Simulation summary

InGa3Sb4 [R3m], neutral Sb vacancy (site 1 of 8), 48-atom cell, from the pure elements
functional: DFT-LDA
remark: doubtful: it includes the strain energy of another functional's geometry
formation energy E_f: 3.33 eV

LaRu2NiGa4 [R-3m, no. 166], (10-10) facet, 4.8 Å thick layer
functional: r2SCAN+rVV10
work function Φ: 4.29 eV

PtAu3 [Pmmm, no. 47], (110) facet, 4.6 Å thick layer
functional: r²SCAN
mean nearest-neighbor separation: 2.811 angstrom
vertical distance between the film's topmost and bottommost nuclei: 2.523 angstrom
minimum nearest-neighbour distance: 2.660 angstrom

TaNbCN [P3m1, no. 156]
functional: r²SCAN
near-Fermi-level density of states (DOS, window half-width ≈ 0.4 eV): 0.364 states/eV per atom

Ca2Ag6Zn [P-3m1], Ni substituting for Ag, 1 in 18
functional: HSE
remark: doubtful: it includes the strain energy of another functional's geometry
ΔE_sub: 0.53 eV

Sr3PtPd8 [C2/m, no. 12], Cd dopant on a Pd site (7-fold site), substitution level 1/24
functional: r²SCAN
a: 9.493 angstrom
b lattice parameter: 5.487 angstrom
c-axis length: 9.530 angstrom
⟨d⟩ from the doped site to its 7 NNs: 2.749 angstrom
atomic volume change ΔΩ/Ω0: 1.001 %

Au2InSn2Sb [R3m, no. 160], neutral Sb vacancy, 24-atom simulation cell, with respect to the elemental phases
functional: GGA-PBEsol
formation energy E_f: 0.42 eV

Zr6CoAs2 [P31m, no. 157]
functional: GGA-PBEsol
near-Fermi-level density of states (DOS, window half-width ≈ 0.4 eV): 0.837 states/eV per atom

BaFeSi3, (100) surface slab, ≈8-Å-thick layer, indices in the ordered crystal's lattice basis
functional: HSE
magnetic moment: 0.49 μB/atom

CuZn2P2O8 [P-1], (001) surface, 6.1 Å film
functional: r2SCAN+D3(BJ)
specific surface energy: 0.53 J/m^2

AuCu3Al2 [I41/amd, no. 141]
functional: BLYP
calculated E_gap: 0.00 eV

ScV2B6 [P6/mmm, no. 191], (10-10) facet, 9.1 Å thick layer
functional: r²SCAN
mean nearest-neighbor separation: 1.923 angstrom
vertical distance between the film's topmost and bottommost nuclei: 7.627 angstrom
minimum nearest-neighbour distance: 1.696 angstrom

KGa [Pnma, no. 62], neutral Ga vacancy, Ga-rich case, periodic cell with 32 atoms
functional: PET-OMat-S (machine-learned potential)
formation energy E_f: 0.50 eV

CoMoP2 [P63/mmc, no. 194], (11-20) facet, 8.2 Å thick layer
functional: HSE
work function Φ: 4.81 eV

FrRuF6 [R-3m, no. 166], (11-20) facet, 4.1 Å thick layer
functional: GGA-PBEsol
maximum atom-resolved spin moment: 1.721 μ_B

B-Ta2O5, Ir dopant on a Ta site, 25% Ir substitution
functional: HISS
remark: doubtful
calculated max. energy gap near EF: 1.933 eV
lab value: Ta2O5 (phase not stated): band gap = 4.0 eV (n-type)

Ca2MnWN4 [Pmn21], neutral N vacancy (site 2 of 3), 32-atom cell
functional: r2SCAN50
calculated gap between the highest occupied and lowest unoccupied levels: 2.671 eV
total spin moment per cell: 1 μ_B
maximum atom-resolved spin moment: 4.341 μ_B

VSe2 [Cmce, no. 64], 2D sheet, thickness of 2 layers
functional: DFT-LDA
near-Fermi-level density of states (DOS, window half-width ≈ 0.2 eV): 0.485 states/eV per atom
spin polarization around the Fermi energy: -20.66 %
maximum atom-resolved spin moment: 0.861 μ_B

LiZnBO3 [P-1], neutral Li-on-Zn antisite (3-fold site), 48-atom cell
functional: r²SCAN
average outward relaxation of the first-neighbor shell around the defect: -0.027 angstrom
maximum displacement of a host atom from its unrelaxed position: 0.299 angstrom

Hf3Ta4NbC8 [Cm, no. 8], N dopant on a C site (site 2 of 8), substitution level 1/24
functional: HSE
ΔE_sub: -1.35 eV

Ti2Pt3Se10 [C2/m, no. 12]
functional: r2SCAN+D3(BJ)
average spacing between adjacent layers: 5.759 angstrom

BaSrCu6O8 [Immm]
functional: MACE-MPA-0 (machine-learned potential)
mean atomic volume: 14.8 Å3/atom

TaMn4Zn [F-43m, no. 216]
functional: SCAN+rVV10
near-Fermi-level density of states (DOS, window half-width ≈ 0.4 eV): 0.894 states/eV per atom
spin polarization around the Fermi energy: 41.78 %

Bi2Ge2O7 [C2/m, no. 12]
functional: evGW0@PBEsol
calculated E_gap: 3.32 eV

Sc6P3Sb2Bi [C2/m]
functional: PET-MAD-S 1.6 (machine-learned potential)
bulk modulus B0: 79 GPa

WAlO4 [C2/m], P substituting for O (site 1 of 3), 4.17% P
functional: DD-RSH-CAM
total spin moment per cell: 1 μ_B
maximum atom-resolved spin moment: 0.279 μ_B

PtSbSe [P3m1, no. 156], (11-20) facet, 3.9 Å thick layer
functional: r²SCAN
work function Φ: 4.86 eV

La3Zn2Ga [Cmmm, no. 65], (100) facet, 5.2 Å thick layer
functional: HSE
near-Fermi-level density of states (DOS, window half-width ≈ 0.2 eV): 0.722 states/eV per atom

ScZr2InN [P4/mmm, no. 123], neutral Sc vacancy, 30-atom simulation cell, with respect to the elemental phases
functional: HSE
remark: doubtful: it includes the strain energy of another functional's geometry
formation energy E_f: 1.74 eV

Au3Sn4 [C2/m, no. 12], (100) facet, 11.3 Å thick layer
functional: vdW-DF3-opt2
work function Φ: 4.48 eV

Ti3RhCo4Ir4 [P2/m, no. 10]
functional: GGA-PBEsol
transverse sound velocity vt of the polycrystalline aggregate: 3.220 km s⁻¹
θD from the mean sound velocity: 457.4 K

Zn4SSe2Te [Amm2, no. 38]
functional: PBEsol+D3(BJ)
effective mass of electrons: 0.10 mₑ